Computed values

DFT (r2SCAN) run on Ti at the Σ19 (116)[1-10] symmetric tilt grain boundary in bcc Mo, one solute atom per 0.61 nm² (remark: not checked against measurements) finished: E_seg^FS (substitutional site in bulk Mo → most stable site on either fracture surface, negative = bound) = -0.22 eV